{"formula": "bare (001) surface of the monoclinic polymorph of HfO₂", "case": "ordered monolayer of the carboxylic acid C7H6O2 (R-COOH → RCOO* + H*, R = phenyl, H* on a surface anion), coverage 2.53 molecules nm⁻², 2 per surface cell", "xc": "optB88-vdW on rev-vdW-DF2 geometries", "remark": "this kind of calculation missed its lab check; such changes were mostly too negative; includes a rearrangement of the surface", "work function change upon coating (vacuum level shift, no band bending) [eV]": -2.04}
{"formula": "clean Cu(111) single-crystal surface", "case": "ordered monolayer of C6H6O (R-OH → RO* + ½ H2, R = phenyl), coverage 5.21 molecules nm⁻², 2 per surface cell", "xc": "rev-vdW-DF2", "remark": "this kind of calculation missed its lab check; such changes were mostly too negative", "work function difference (coated minus uncoated) [eV]": -1.02}
{"formula": "Si(111), with one H on each top Si atom", "case": "ordered monolayer of the alkyne C10H18 (Si-H* + R-C≡CH → Si-CH=CHR*, R = octyl), 3.91 molecules per nm², 2 per cell", "xc": "r²SCAN+rVV10 on rev-vdW-DF2 geometries", "remark": "this kind of calculation missed its lab check; such changes were mostly too negative", "work function change upon coating (vacuum level shift, no band bending) [eV]": -0.99}
{"formula": "hydroxylated α-Al2O3(0001), with 15.3 bridging OH per nm²", "case": "ordered monolayer of the aminosilane C16H21NSi (O-H* + R-SiMe2(NMe2) → O-SiMe2R* + HNMe2, R = biphenyl-4-yl), 2.04 molecules per nm², 2 per cell", "xc": "BEEF-vdW on rev-vdW-DF2 geometries", "remark": "this kind of calculation missed its lab check; such changes were mostly too negative", "work function change upon coating (vacuum level shift, no band bending) [eV]": 0.51}
{"formula": "bare (111)-oriented Cu₂O surface", "case": "ordered monolayer of the alcohol C4H10O (R-OH → RO* + H*, R = butyl, H* on a surface anion), coverage 4.84 molecules nm⁻², 3 per surface cell", "xc": "rev-vdW-DF2", "remark": "this kind of calculation missed its lab check; such changes were mostly too negative; a non-stoichiometric surface may be more stable; not every molecule is bonded to the surface; protons moved, so the layer isn't quite the equation's product; includes a rearrangement of the surface", "work function change upon coating (vacuum level shift, no band bending) [eV]": -1.68}
{"formula": "bare Ru(0001)", "case": "ordered monolayer of the thiol C10H5F17S (R-SH → RS* + ½ H2, R = 1H,1H,2H,2H-perfluorodecyl), 2.65 molecules per nm², 1 per cell", "xc": "rev-vdW-DF2", "remark": "this kind of calculation missed its lab check; such changes were mostly too negative", "work function difference (coated minus uncoated) [eV]": -1.03}
{"formula": "clean Au(111) single-crystal surface", "case": "ordered monolayer of the phosphonic acid C18H39O3P (R-PO(OH)2 → RPO3H* + ½ H2, R = octadecyl), coverage 3.43 molecules nm⁻², 1 per surface cell", "xc": "optB88-vdW on rev-vdW-DF2 geometries", "remark": "this kind of calculation missed its lab check; such changes were mostly too negative; noisy by about 0.05 eV; without the herringbone reconstruction", "work function difference (coated minus uncoated) [eV]": -0.76}
{"formula": "clean W(110) single-crystal surface", "case": "ordered monolayer of the thiol C6H5F9S (R-SH → RS* + ½ H2, R = 1H,1H,2H,2H-perfluorohexyl), coverage 2.36 molecules nm⁻², 1 per surface cell", "xc": "r²SCAN+rVV10 on rev-vdW-DF2 geometries", "remark": "this kind of calculation missed its lab check; such changes were mostly too negative", "work function difference (coated minus uncoated) [eV]": -1.18}